Simulation summary

crystal	symmetry	functional	result
K$_{3}$AlS$_{3}$	C2/m	r2SCAN+rVV10	hole effective mass along the b axis 3.1 m0; effective mass of holes at 4° to the bc-plane normal 5.0 m0; hole mass 4° off the c-axis 17 m0
RbAgZnCl$_{4}$	P2$_{1}$/m	hybrid DFT (HSE06)	calculated band gap 4.6 eV
CaTiSeO$_{6}$	P$\bar{3}$1c	DFT (r2SCAN)	⟨V$_{Bader}$⟩(Ca) 12.3 Å^3; ⟨V$_{Bader}$⟩(Ti) 6.9 Å^3; ⟨V$_{Bader}$⟩(Se) 6.2 Å^3; ⟨V$_{Bader}$⟩(O) 13.7 Å^3
HfMnFeAl	F-43m	DFT (r2SCAN)	electronic density of states at the Fermi level N(E$_{F}$) 0.29 per eV per atom
GdAuSn	P6$_{3}$mc	DFT (r2SCAN)	ρ × λ (worst axis) 139 ×10⁻¹⁶ Ω m²
Zr$_{2}$AuZn$_{6}$	P$\bar{3}$m1	DFT (r2SCAN)	V$_{zz}$(Zr) 4.56 ×10²¹ V/m²; (V$_{xx}$ − V$_{yy}$)/V$_{zz}$ at the Zr site 0.00; modulus of the zirconium nuclear quadrupole coupling e²Qq/h 19.4 MHz; highest zero-field quadrupole resonance frequency of the Zr nuclei 5.82 MHz; V$_{zz}$(Zn) 1.89 ×10²¹ V/m²; (V$_{xx}$ − V$_{yy}$)/V$_{zz}$ at the Zn site 0.99
RbGa$_{3}$Br$_{8}$	C2/m	r2SCAN+rVV10 shifted to the HSE06 gap	refractive index in the long-wavelength limit 1.84; optical dielectric constant 3.38; optical constant n at 589 nm 1.89; birefringence in the long-wavelength limit 0.052; Δn(589 nm) 0.061; Abbe number 22
Ag$_{2}$HgSnTeSe$_{3}$	Cm	GW (G0W0 from HSE06)	QP weight at the VBM 0.71; spectral weight of the quasiparticle peak at the CBM 0.73
Cs$_{2}$CaMnF$_{6}$	Fm$\bar{3}$m	r2SCAN+U	Bader partial charge averaged over Cs sites 0.91 e; Bader partial charge averaged over Ca sites 1.67 e; Bader partial charge averaged over Mn sites 1.65 e; Bader partial charge averaged over F sites -0.85 e
Ca$_{2}$MgIn$_{6}$	P$\bar{3}$m1	DFT (r2SCAN)	ρ × λ (worst axis) 26.6 ×10⁻¹⁶ Ω m²
Li$_{2}$TlScCl$_{6}$	R$\bar{3}$	r2SCAN+rVV10	number of electrons in occupied 6s states per Tl atom 2.0; centroid of the occupied Tl 6s PDOS (E$_{VBM}$ = 0) -2.71 eV; number of electrons in occupied 6p states per Tl atom 0.6; number of electrons in occupied 3d states per Sc atom 1.5; number of electrons in occupied 3p states per Cl atom 5.6; centroid of the occupied Cl 3p PDOS (E$_{VBM}$ = 0) -1.75 eV
Rb$_{5}$PaO$_{5}$	C2/c	DFT (r2SCAN)	calculated smallest same-k valence-to-conduction gap with SOC 1.94 eV
Mn$_{3}$Ni	Fm$\bar{3}$m	DFT (r2SCAN)	⟨V$_{Bader}$⟩(Mn) 12.8 Å^3; ⟨V$_{Bader}$⟩(Ni) 14.8 Å^3
YNi$_{4}$P$_{3}$	P4/mmm	DFT (r2SCAN)	electronic density of states at the Fermi level N(E$_{F}$) 0.56 per eV per atom
Rh$_{2}$ZrGa	I4/mmm	DFT (r2SCAN)	volume-specific absorption cross-section σ$_{abs}$/V of a small sphere in H₂O (400–700 nm) 11 μm²/μm³; volume-specific absorption cross-section σ$_{abs}$/V of a small sphere in H₂O (700–1350 nm) 4.7 μm²/μm³
MnTiF6·6H2O	R-3	r2SCAN+U+rVV10 shifted to the HSE06 gap	threshold energy for direct absorption of 1 per micrometer 3.19 eV; calculated absorption onset relative to the band gap 0.01 eV; threshold energy for direct absorption of 10 per micrometer 7.30 eV; coefficient of direct absorption for 589 nm light 0.00 per μm; theoretical maximum power conversion efficiency of a 0.5 μm thick solar cell from direct absorption 0.8 %